{"formula": "monoclinic zirconia", "sg": "P21/c", "case": "pair made of Si replacing Zr and C replacing O, charge +3, spin 1/2, on the O site with 3 Zr at a mean 2.09 Å, about C1 symmetry, nucleus: Zr with 7 O at 2.05 to 2.46 Å, 3.21 Å from the atom with the most spin", "xc": "hybrid DFT (HSE06)", "quadrupole coupling eQVzz/h of ⁹¹Zr [MHz]": -37.5, "field-gradient asymmetry η": 0.40, "net spin on the atom (in its Voronoi cell) [electrons]": 0.015, "net s spin on the atom (in its PAW sphere) [electrons]": 0.005, "net p spin on the atom (in its PAW sphere) [electrons]": 0.001, "net d spin on the atom (in its PAW sphere) [electrons]": 0.010}
{"formula": "HZO", "sg": "Pc", "case": "pair made of an O vacancy defect and Ta replacing Hf, polar orthorhombic phase, Hf and Zr in alternate (001) planes, charge 0, spin 1/2, on the O site with 2 Hf and 2 Zr at a mean 2.19 Å, about C1 symmetry, nucleus: Zr with 6 O at 2.07 to 2.36 Å, 3.27 Å from the atom with the most spin", "xc": "r2SCAN on HSE06 geometries", "remark": "not checked against measurements", "quadrupole coupling eQVzz/h of ⁹¹Zr [MHz]": -19.6}